Calculated properties

Q: What does HSEsol give for BiRuY in F-43m, cubic?
A: The calculated band gap is 0.0 eV.

Q: What does MACE-MPA-0 (machine-learned potential) give for CoNiSn2 in Pmm2, orthorhombic (remark: doubtful: it relaxed to a cell whose proportions differ from the given one's by over 8%; without LO-TO splitting)?
A: The top optical phonon is 215 cm⁻¹.

Q: What does MACE-MPA-0 (machine-learned potential) give for MoNa4O8W in F-43m, cubic?
A: The volume is 14 Å³ per atom.

Task: estimate the PBEsol result for Hf2V2Si3Ge in Pm (remark: doubtful: it includes the strain energy of another functional's geometry).
Answer: energy of formation -0.5 eV per atom

Q: What does PBE give for CaCdAsI in Pmm2?
A: The energy of formation is -0.8 eV per atom.

Q: What does PBE give for CCrTaTi in P-3m1, trigonal (keeping the TaVCrC lattice)?
A: The density of states within about 0.2 eV of the Fermi level is 0.852 states/eV per atom.

Q: What does revPBE give for BaCaO6SnTi in I-4, tetragonal?
A: The mean electron mass is 0.63 electron masses.

Task: estimate the PBE result for AlBGaP3 in C222_1, orthorhombic.
Answer: mean electron mass 0.35 electron masses

Q: What does r2SCAN give for AsCNbW in Pmma, orthorhombic?
A: The density is 10.56 g/cm³, the mean distance to the nearest neighbour is 2.267 Å, the lattice constant a is 5.483 Å, the lattice constant b is 3.208 Å, the lattice constant c is 6.502 Å and the mean distance from the As site to its 6 nearest neighbours is 2.742 Å.

Task: estimate the PBEsol+D3(BJ) result for Ag2ClI in R-3m.
Answer: hole mass (harmonic mean over directions) 0.433 m_e

Q: What does PW91 give for BrO2W in P4/mmm, tetragonal?
A: The volume is 19 Å³ per atom.

Q: What does PBE give for AlAs3Ga2 in Cm, monoclinic?
A: The volume is 24 Å³ per atom.